formula & space group & theory & remark & result \\
\hline
BaAu2SnTe4 & I222, no. 23 & r2SCAN+rVV10 & - & ratio of bulk to shear moduli (K/G) 2.53; longitudinal wave speed cL 2.39 km s⁻¹; transverse elastic wave velocity vt 1.22 km s⁻¹; vm 1.36 km s⁻¹; Debye temperature 125 K; κL,min 0.25 W/m·K \\
Ba(O2)F & Cm & DFT-r2SCAN & - & Nv at 300 K 4.4e+20 per cm³; energy separation to the next valence band of the same spin 2.96 eV; splitting between the highest spin-up and highest spin-down valence states 0.53 eV \\
CsK2OsO4 & I-4m2, no. 119 & DFT-HSE06 & - & calculated smallest direct band-gap energy Eg,dir 1.78 eV \\
Ag2Au8In3 & C2/m, no. 12 & DFT-r2SCAN & - & real part of the dielectric function at 633 nm -18; imaginary part of the relative permittivity at 633 nm 12 \\
CaY4Zn5 & P4/mmm & DFT-r2SCAN & metallic, and in good metals electrons carry most of the heat & ratio of bulk to shear moduli (K/G) 1.61; longitudinal wave speed cL 4.51 km s⁻¹; transverse elastic wave velocity vt 2.63 km s⁻¹; vm 2.91 km s⁻¹; Debye temperature 305 K; κL,min 0.67 W/m·K \\
Bi3ScSe6 & P21/m, no. 11 & r2SCAN+rVV10 & - & ratio of bulk to shear moduli (K/G) 3.78; longitudinal wave speed cL 2.80 km s⁻¹; transverse elastic wave velocity vt 1.24 km s⁻¹; vm 1.40 km s⁻¹; Debye temperature 138 K; κL,min 0.32 W/m·K \\
HfNi4Zn & F-43m, no. 216 & DFT-r2SCAN & - & mean atoms-in-molecules (AIM) charge on Hf 1.68 e; mean atoms-in-molecules (AIM) charge on Ni -0.46 e; mean atoms-in-molecules (AIM) charge on Zn 0.15 e \\
Cs2InSb & Amm2 & r2SCAN+rVV10 & - & electric field gradient (EFG) Vzz at indium nuclei 29.1 ×10²¹ V/m²; η of the EFG at In 0.31; absolute value of eQV_zz/h at the indium nucleus 543 MHz; highest In NQR frequency 89.8 MHz; electric field gradient (EFG) Vzz at antimony nuclei 5.60 ×10²¹ V/m²; η of the EFG at Sb 0.62 \\